Computed values

crystal  symmetry  case  functional  result
CoCu2O5Sb  #5  -  r2SCAN+U+rVV10  volumetric mass density 6.29 g/cc; E_hull (compound itself excluded from the hull) 88 meV per atom; electronic DOS g(EF) 0.26 per eV per atom
AlInO5Sn  #12  -  r2SCAN+rVV10  volumetric mass density 5.17 g/cc; E_hull (compound itself excluded from the hull) 88 meV per atom; energy of cohesion 5.31 eV atom⁻¹
CoHfV2  #31  -  DFT-r2SCAN  volumetric mass density 9.68 g/cc; energy of cohesion 5.26 eV atom⁻¹; electronic DOS g(EF) 0.758 per eV per atom
Fe3Ga5O12  #187  -  DFT-r2SCAN  volumetric mass density 5.68 g/cc; E_hull (compound itself excluded from the hull) 106 meV per atom; energy of cohesion 4.95 eV atom⁻¹
CuOSc  #129  -  DFT-r2SCAN  volumetric mass density 5.46 g/cc; E_hull (compound itself excluded from the hull) 315 meV per atom; energy of cohesion 5.52 eV atom⁻¹; electronic DOS g(EF) 0.42 per eV per atom
GeMn4Se2  #164  -  DFT-r2SCAN  volumetric mass density 4.83 g/cc; E_hull (compound itself excluded from the hull) 44 meV per atom; energy of cohesion 3.69 eV atom⁻¹
CaGe2InPd  #129  NM calculation  DFT-r2SCAN  volumetric mass density 6.31 g/cc; energy of cohesion 3.77 eV atom⁻¹; electronic DOS g(EF) 0.298 per eV per atom
Au2InLaO4  #19  -  DFT-r2SCAN  volumetric mass density 8.98 g/cc; E_hull (compound itself excluded from the hull) 106 meV per atom; energy of cohesion 4.80 eV atom⁻¹